Calculated properties

| Formula | Symmetry | Theory | Result |
|---|---|---|---|
| Ca2WN3 | No. 2 | DFT-r2SCAN | elastic constant (C44) 49.7 GPa; elastic constant (C55) 24.9 GPa; elastic constant (C66) 50.5 GPa; elastic constant (C14) 3.4 GPa; elastic constant (C15) -3.2 GPa; elastic constant (C16) -7.6 GPa |
| W3Mo5 | Pmm2 | DFT-r2SCAN | states at the Fermi level 0.51 per eV per atom |
| TlSrTeI | No. 160 | r2SCAN + SOC | valence spin splitting 69 meV; valence spin splitting coefficient α 0.70 eV Å; conduction spin splitting 480 meV |
| Au4Zn3Al | No. 139 | DFT-r2SCAN | formation energy -0.25 eV per atom |
| KPrSiSe4 | No. 4 | r2SCAN+rVV10 | nearest neighbours (Si–Se) 2.24 Å; nearest neighbours (Pr–Se) 3.00 Å; nearest neighbours (K–Se) 3.33 Å |
| Sr2YPaP4 | No. 10 | r2SCAN+rVV10 shifted to the HSE06 gap | refractive index at long wavelengths 3.36; electronic permittivity 11.3; refractive index at 589 nm 3.61; birefringence at long wavelengths 0.251; birefringence at 589 nm 0.439; onset of direct absorption at 1 per μm 0.96 eV |
| BaIrIn3 | No. 62 | DFT-r2SCAN | resistivity times mean free path along worst axis 32.1 ×10⁻¹⁶ Ω m² |
| ScCu2AgGa2 | P-3m1 | DFT-r2SCAN | colour CIELAB (L*) 79; colour CIELAB (a*) 4; colour CIELAB (b*) 7; colour CIELAB (C*) 8 |